- Ba2PI in R-3m, rhombohedral, (11-20) surface, 4.7 Å thick film: DFT-HSE06 electron affinity 1.47 eV